Relaxed structures from a DFT study of the aqueous cleavage of the Si-Si bond of SiH(SiH3)(OH)-SiH3 (a cluster model of silicon) by water (helped by H3PO4); 3 further explicit waters

They can include metastable forms and fragments. Learned potentials proposed many of the starting structures.

An intermediate (19 H, 9 O, 1 P and 3 Si atoms, singlet), relaxed in B3LYP-D4 in a continuum of water:
32
pbc="F F F"
O 0.796 -0.036 -2.113
Si 0.136 -1.565 -1.448
Si -2.085 -0.801 -1.408
Si -0.733 -3.766 -0.503
O -0.971 -1.321 2.849
O 1.218 2.94 2.141
P 0.623 1.559 1.775
O 0.149 0.944 3.107
O 1.736 0.744 1.087
O -0.61 1.688 0.847
O 0.083 2.376 -1.474
O 1.674 4.198 -0.038
O 1.199 -1.376 -0.079
H 1.755 -0.044 -2.258
H 0.626 -2.378 -2.607
H -2.537 -0.726 0.012
H -2.946 -1.83 -2.062
H -2.425 0.511 -2.037
H -1.381 -4.566 -1.599
H -1.753 -3.805 0.605
H 0.338 -4.695 0.011
H -0.319 -2.005 2.625
H -1.563 -1.281 2.078
H 1.464 3.504 1.307
H -0.301 0.011 3.027
H 1.491 -0.153 0.575
H -0.404 2.004 -0.127
H -0.614 2.683 -2.074
H 2.607 4.187 -0.305
H 1.206 3.628 -0.692
H 1.171 -2.086 0.579
H 0.371 1.458 -1.8

An intermediate (19 H, 9 O, 1 P and 3 Si atoms, singlet), relaxed in B3LYP-D4 in a continuum of water:
32
pbc="F F F"
O 1.199 -0.938 -0.682
Si 0.358 -1.04 -2.123
Si -1.963 -0.809 -1.823
Si -0.011 -3.514 0.864
O -0.678 -0.581 2.313
O 0.788 2.884 2.065
P 0.54 2.225 0.689
O -0.748 1.36 0.664
O 1.762 1.32 0.364
O 0.378 3.378 -0.304
O -0.034 2.831 -2.68
O 0.846 1.124 3.894
O 0.842 0.275 -3.02
H 0.893 -1.585 0.035
H 0.768 -2.282 -2.822
H -2.367 -1.272 -0.473
H -2.674 -1.624 -2.843
H -2.357 0.613 -1.997
H 1.001 -4.618 1.113
H -0.429 -3.894 -0.552
H -1.195 -4.106 1.609
H -1.541 -0.823 2.688
H -0.336 -1.412 1.86
H 0.859 2.206 2.854
H -0.766 0.55 1.307
H 1.56 0.409 -0.063
H -0.988 2.829 -2.863
H 0.189 3.137 -1.335
H 0.361 0.389 3.447
H 1.74 0.783 4.059
H 1.734 0.286 -3.405
H 0.268 1.9 -2.838
